First-principles data

the gas-phase reaction Hf(CH3O)(MeCp)2(CH3) + Si(NH2)4 → Hf(CH3O)(MeCp)2(NH2) + Si(CH3)(NH2)3, second reactant: a molecular model of an amino group; surface modeled: silicon nitride by transition-state theory with Eckart tunneling on PW6B95-D3(BJ)//ωB97X-D3(BJ) (remark: not checked against measurements; another of the model's groups binds in the highest saddle, which may lie too low; part of the path wasn't followed, so the barrier may be higher) -> log₁₀[k_∞(100 °C)/(cm³ molec⁻¹ s⁻¹)] -28.6, log₁₀[k_∞(200 °C)/(cm³ molec⁻¹ s⁻¹)] -26.2, log₁₀[k_∞(300 °C)/(cm³ molec⁻¹ s⁻¹)] -24.5, log₁₀[k_∞(400 °C)/(cm³ molec⁻¹ s⁻¹)] -23.4
CH2C* → CHC* + H* on Ru(0001) by harmonic transition-state theory on r²SCAN+rVV10//rev-vdW-DF2 (remark: the same calculation in rev-vdW-DF2 missed its lab check on barriers) -> base-10 logarithm of the forward reaction rate constant in s⁻¹ at 200 °C 6.7, base-10 logarithm of the forward reaction rate constant in s⁻¹ at 300 °C 7.8, base-10 logarithm of the forward reaction rate constant in s⁻¹ at 400 °C 8.7, 300 °C reverse rate constant per site at unit coverages, log10(k/s⁻¹) 5.1
interstitial oxygen near the interface between amorphous HfO2 and the underlying amorphous InGaZn4O7, 2.8 Å into the amorphous InGaZn4O7 from interface 1, bonded to 1 In + 1 O + 1 Zn at charge +1, bonded to 1 Ga + 3 Zn at charge -2 by HSE (remark: one site in one model; the glass itself may hold the carrier; this method missed its lab check) -> trap energy E_T − E_V for the +1/0 transition, with respect to the a-InGaZn4O7 valence band 0.83 eV, (+1/0) charge transition level below the CBM of amorphous InGaZn4O7 1.65 eV, trap energy E_T − E_V for the +1/0 transition, with respect to the a-HfO2 valence band 0.52 eV, (+1/0) charge transition level below the CBM of amorphous HfO2 5.03 eV
clean (110) surface of tungsten, reaction AlMe3 → C3H8Al* + H* (by C-H scission; AlMe3 = trimethylaluminium) at a full inhibitor layer of (dimethylamino)trimethylsilane (bound by SiMe3(NMe2) → SiC5H14N* + ½ H2; 2.0 per nm²), cell footprint 1.48 nm², gas pressure set to 10 Pa by transition-state theory on optB88-vdW//r²SCAN+rVV10 (remark: not checked against measurements; from a constrained structure, not a true saddle; other bonds change too; the top may be a constrained point on the way into the layer; with estimated vibrations) -> log10 of the net turnover frequency in s⁻¹ at 150 °C, neglecting competing reactions 2.9, log10 of the net turnover frequency in s⁻¹ at 250 °C, neglecting competing reactions 2.4, log10 of the net turnover frequency in s⁻¹ at 350 °C, neglecting competing reactions 2.1